{"formula": "N at the Σ3 (111)[1-10] symmetric tilt grain boundary in bcc Mo", "case": "interstitial, 5.82 solute atoms per nm²", "xc": "DFT-r2SCAN", "d_min(N-Mo) [Å]": 2.09, "Bader-analysis charge state of the nitrogen solute (negative = electrons gained) [e]": -1.52, "additional expansion perpendicular to the boundary plane vs. the clean boundary [Å]": 0.14}